DFT results

Compound & Case & Theory & Remark & Result \\
\hline
SiHCl$_3$ on Si$_{0.5}$Ge$_{0.5}$(100) with Si–OH and Ge–H on every dimer, arranged on alternate sides of the row & molecularly adsorbed at 0.82 per nm² & r2SCAN+rVV10 & one random arrangement of the alloy; at best metastable, as a reacted form is lower in r2SCAN+rVV10 & d$_{min}$(H···Cl) for O-H···Cl hydrogen bonds donated by the surface 2.35 Å; largest adsorption-induced change in Si-Cl bond length 0.031 Å; largest adsorption-induced change in Si-H bond length -0.003 Å \\
MeOH adsorbed on GaN(10-10), with one NH2 on each top Ga and one H on each top N & molecularly adsorbed at 1.01 per nm² & r2SCAN+rVV10 & - & minimum H-bond length, adsorbate O-H···N (H···acceptor distance) 1.66 Å; largest adsorption-induced change in O-H bond length 0.059 Å; largest adsorption-induced change in C-O bond length -0.005 Å; largest adsorption-induced change in C-H bond length 0.004 Å \\